First-principles data

- TiVO4 (Pmmm, No. 47): MS0 (remark: doubtful: it includes the strain energy of another functional's geometry) relative energy vs. I41md ordering -19.96 meV/atom